Calculated properties

## Pd9Al2In (space group Immm)
r2SCAN results
avg. distance from Al to its 12 NNs: 2.758 Å